Simulation summary

La8AsP3Te4 (R-3m) by r2SCAN => density of states within about 0.4 eV of the Fermi level 0.412 states/eV per atom
C40 TaSi2 (P6422), Au substituting for Ta, 16.7% Au by r2SCAN+SOC => density of states within about 0.4 eV of the Fermi level 0.278 states/eV per atom
SiC (Cm), P replacing Si (site 7 of 7), with 14.3% phosphorus by r2SCAN+rVV10 => density of states within about 0.4 eV of the Fermi level 0.075 states/eV per atom
Ta3Mo3Al2C4 (P-3m1) by HSE06 => density of states within about 0.4 eV of the Fermi level 0.366 states/eV per atom
Pd4Ag3AuZn2 (Amm2) by PBEsol => density of states within about 0.4 eV of the Fermi level 0.271 states/eV per atom, shear modulus (Hill average) 49.34 GPa, Young's modulus (Hill average) 133.8 GPa, highest zone-centre vibration of the computed cell 228.4 cm⁻¹, energy of mixing from Pd2Au2Zn and Pd2Ag2Zn in the I4/mmm structure -10.29 meV/atom, Poisson's ratio (Hill average) 0.356
Hf2Zr2TaS10 (P-3m1), neutral S vacancy (site 5 of 5), 45-atom cell by HSE12 => density of states within about 0.4 eV of the Fermi level 0.289 states/eV per atom
Co4InSe8 (F-43m), Ge substituting for In, 1 in 4 by optB88-vdW => density of states within about 0.4 eV of the Fermi level 0.612 states/eV per atom
Ga4NAs3 (Amm2), neutral N vacancy, 32-atom supercell by LDA => density of states within about 0.4 eV of the Fermi level 0.175 states/eV per atom
FeIr2 (P21/m) by HSE06 => density of states within about 0.4 eV of the Fermi level 0.586 states/eV per atom, largest spin moment on one atom 3.456 μB
TiAuAl2 (P4/mmm), Zr replacing Ti, with 8.33% zirconium by rev-vdW-DF2 => density of states within about 0.4 eV of the Fermi level 0.477 states/eV per atom
Ca3Ag6SnSi5 (Fmm2) by HISS => density of states within about 0.4 eV of the Fermi level 0.242 states/eV per atom
Mg2LaSi2 (P4/mmm) by MS1 => density of states within about 0.4 eV of the Fermi level 0.317 states/eV per atom